Simulation summary

HfZrO4 in Pc, O interstitial neighboring W at the Hf position, polar orthorhombic phase, Hf and Zr in alternate (001) planes, charge -1, spin 1/2, about C1 symmetry, nucleus: W with 7 O at 1.85 to 2.24 Å, part of the defect and with the most spin / DD-PBE0 on HSE06 geometries (remark: transition-metal guests' couplings missed their lab check; much of the isotropic part may be the PAW potential's error; the PAW potential made test molecules' isotropic parts too large; the orbital term is left out, and may be large; the isotropic part lacks core polarization) / tungsten-183 isotropic HFCC: -185 MHz